First-principles data

We ran r2SCAN-L on Ti2PtAl3 (space group Imma) and found that its average DOS within approximately ±0.4 eV of the Fermi level is 0.622 states/eV per atom.
When a neutral vacant Ca site (next to 9 Ca and 3 La) in Ca₃La₂ (space group R3̄m, #166) (supercell of 35 atoms) is calculated with HSE06, the average DOS within approximately ±0.4 eV of the Fermi level is 1.052 states/eV per atom.
When α-molybdenum diboride (space group P6/mmm, #191) is calculated with r2SCAN, the average DOS within approximately ±0.4 eV of the Fermi level is 0.468 states/eV per atom.
We ran r2SCAN on Sc2Pb3Ge (space group Pm) and found that its average DOS within approximately ±0.4 eV of the Fermi level is 0.537 states/eV per atom, its Hill shear modulus is 27.14 GPa, its Hill-averaged Young's modulus is 71.06 GPa, its mixing enthalpy with respect to Cmcm ScGe₂ and Cmcm ScPb₂ is 67.40 meV atom⁻¹, its ν_VRH is 0.309 and its longitudinal wave speed cL in a polycrystal is 3.304 km/s.
We ran LDA on nickel digermanide (space group Fm3̄m, #225) and found that its average DOS within approximately ±0.4 eV of the Fermi level is 0.385 states/eV per atom.
When a neutral V-on-Pd antisite in Ti3VPdSi3 (space group Pm) (32-atom cell) is calculated with r2SCAN+SOC, the average DOS within approximately ±0.4 eV of the Fermi level is 0.718 states/eV per atom.
We ran r2SCAN on NiCu₆ (space group P1̄, #2) and found that its average DOS within approximately ±0.4 eV of the Fermi level is 0.453 states/eV per atom.
When NbW₆CN₆ (space group P3m1, #156) is calculated with HSE06, the average DOS within approximately ±0.4 eV of the Fermi level is 0.353 states/eV per atom.
When Al-site Ni in D0c Pt₃Al (with 25% nickel) is calculated with OFR2, the average DOS within approximately ±0.4 eV of the Fermi level is 0.869 states/eV per atom, the electron spin polarization in an energy window around EF is -14.03 %, the net spin magnetic moment per cell is 1.377 μB and the maximum local spin moment is 0.877 μB.
When Al substituting for Si in YCuSi (space group P63/mmc) (1 in 8) is calculated with r2SCAN+SOC, the average DOS within approximately ±0.4 eV of the Fermi level is 0.406 states/eV per atom.
When In-site Zn (6-fold site) in In₃S₄ (space group I4₁/amd, #141) (substitution level 1/12) is calculated with SCAN+rVV10, the average DOS within approximately ±0.4 eV of the Fermi level is 0.275 states/eV per atom.
We ran vdW-DF-C09 on N-site O (site 3 of 3) in Ti₄Nb₂CN₅ (space group C2/m, #12) (substitution level 1/15) and found that its average DOS within approximately ±0.4 eV of the Fermi level is 0.406 states/eV per atom.
When SrMg₂Rh (space group R3m, #160) is calculated with r2SCAN, the average DOS within approximately ±0.4 eV of the Fermi level is 0.473 states/eV per atom.
We ran PBEsol on a neutral vacant Hf site (site 3 of 3) in Hf₅Cu₃ (space group P4/mmm, #123) (supercell of 32 atoms) and found that its average DOS within approximately ±0.4 eV of the Fermi level is 0.922 states/eV per atom.
We ran OFR2 on Nb-site Pt in Cr3Si-type Nb₃Si (substitution level 1/24) and found that its average DOS within approximately ±0.4 eV of the Fermi level is 0.879 states/eV per atom.
We ran HSE06 on a Li substitutional in molybdenum (substitution level 1/32) (remark: doubtful) and found that its average DOS within approximately ±0.4 eV of the Fermi level is 0.440 states/eV per atom.
We ran HSE06 on Co-site Pd in CoNi₂Cu₂ (space group P3̄m1, #164) (substitution level 1/7) (remark: doubtful: the cell isn't fully relaxed) and found that its average DOS within approximately ±0.4 eV of the Fermi level is 0.289 states/eV per atom, its electron spin polarization in an energy window around EF is -16.94 %, its net spin magnetic moment per cell is 26.7 μB and its maximum local spin moment is 2.298 μB.
When a neutral vacant Co site in Nb₃Mo₃CoAl (space group R3, #146) (supercell of 32 atoms) is calculated with PBEsol, the average DOS within approximately ±0.4 eV of the Fermi level is 1.016 states/eV per atom, the electron spin polarization in an energy window around EF is 1.31 %, the net spin magnetic moment per cell is 2.942 μB and the maximum local spin moment is 0.652 μB.
We ran LDA on S-site N (next to 1 Co and 3 Ni) in FeCoNi₄S₈ (space group I4̄m2, #119) (substitution level 1/16) and found that its average DOS within approximately ±0.4 eV of the Fermi level is 0.551 states/eV per atom.
We ran PBEsol on a neutral vacant Pd site (next to 5 Pd, 8 Sc and 1 Zn) in Sc₄Pd₃Zn (space group P4/mmm, #123) (supercell of 32 atoms) and found that its average DOS within approximately ±0.4 eV of the Fermi level is 0.794 states/eV per atom.
We ran PBEsol on Au-site Pd (13-fold site) in Ni₃Au₄ (space group I4/mmm, #139) (substitution level 1/20) and found that its average DOS within approximately ±0.4 eV of the Fermi level is 1.165 states/eV per atom, its electron spin polarization in an energy window around EF is -30.99 %, its net spin magnetic moment per cell is 5.565 μB and its maximum local spin moment is 0.569 μB.
We ran r2SCAN+rVV10 on Ge₁₄Sb₂Se₁₉ (space group R3, #146) (well-separated dopants) and found that its average DOS within approximately ±0.4 eV of the Fermi level is 0.278 states/eV per atom.
When a neutral Y vacancy in YFeSi (space group P4/nmm) (24-atom cell) is calculated with LDA, the average DOS within approximately ±0.4 eV of the Fermi level is 0.867 states/eV per atom.
When Mg-site Ag (13-fold site) in Mg₂Hf₂Pt₃ (space group R3m, #160) (substitution level 1/8) is calculated with PBEsol (remark: doubtful), the average DOS within approximately ±0.4 eV of the Fermi level is 0.414 states/eV per atom.